SrCa₅O₆ (C2/m), (131)-oriented surface / r²SCAN / ionization energy 4.1 eV
hafnium silicate (HfSiO₄) (I4₁/amd), (100)-oriented surface / HSE06, as a correction to r2SCAN / electron affinity by HSE06 1.89 eV / ionisation energy by HSE06 9.13 eV
Cr2F5 (C2/c) / HSE06 / calculated least direct gap 2.58 eV
Tm₂AlSi₂ (Immm) / r²SCAN (remark: 4f moments left out) / net moment 0.0 μB/atom